Calculated properties

r2SCAN+D3(BJ)-ATM gives W3GeSi5 (space group Fmm2) (remark: doubtful: the average over energy may be far from the value at the Fermi level itself, and can even change the other way) a density of states N(E) averaged over approximately E_F ± 0.2 eV of 0.073 states/eV per atom.
PBE gives TaWO4 (space group Cmmm) (+2% biaxial strain in the (001) plane) a density of states N(E) averaged over approximately E_F ± 0.2 eV of 0.435 states/eV per atom, an energy difference ΔE with respect to the unstrained lattice of 15.21 meV atom⁻¹ and an average in-plane stress (σ_xx + σ_yy)/2 (tensile > 0) of 10.52 GPa.
WC gives LiHg3 (space group P63/mmc) (+3.6% biaxial strain in the (0001) plane) a density of states N(E) averaged over approximately E_F ± 0.2 eV of 0.277 states/eV per atom.
LDA predicts that SbNbSe4 (space group Cmmm) (on the lattice of SbNbS4) has a density of states N(E) averaged over approximately E_F ± 0.2 eV of 0.483 states/eV per atom.
LDA predicts that LaZrBr2 (space group R3m) (+1% biaxial strain in the (0001) plane, other dimensions held) (remark: doubtful: the average over energy may be far from the value at the Fermi level itself, and can even change the other way) has a density of states N(E) averaged over approximately E_F ± 0.2 eV of 1.135 states/eV per atom.
PBEsol gives AuAl (space group P4/mmm) (on the lattice of AuIn) a density of states N(E) averaged over approximately E_F ± 0.2 eV of 0.309 states/eV per atom and an average band velocity magnitude at E_F of 11.61 10⁵ m/s.
r²SCAN gives SrCaFeNbO6 (space group F-43m) a density of states N(E) averaged over approximately E_F ± 0.2 eV of 0.552 states/eV per atom, a spin polarization P close to the Fermi level of -52.48 % and a largest on-site spin moment of 1.847 μ_B.
vdW-DF2 gives Hf2Zr2VN5 (space group R-3m) a density of states N(E) averaged over approximately E_F ± 0.2 eV of 0.480 states/eV per atom.